DFT results

| Crystal | Symmetry | System | Theory | Remark | Result |
|---|---|---|---|---|---|
| Mn2Pd5Sb | I4/mmm | - | vdW-DF-cx | - | density of states within about 0.2 eV of the Fermi level 0.426 states/eV per atom; largest spin moment on one atom 3.883 μB |
| MoZr2C2 | P-6m2 | - | WC | - | density of states within about 0.2 eV of the Fermi level 0.388 states/eV per atom |
| Ir3Ag2Co2 | Cm | - | HSE06 | doubtful: it relaxed to a cell whose proportions differ from the given one's by over 8% | density of states within about 0.2 eV of the Fermi level 0.327 states/eV per atom; spin polarisation near the Fermi level -3.30 %; largest spin moment on one atom 2.345 μB |
| La2CoPtC | P4/mmm | on the lattice of La2CoAuC | r2SCAN+rVV10 | - | density of states within about 0.2 eV of the Fermi level 0.496 states/eV per atom; largest spin moment on one atom 0.000 μB |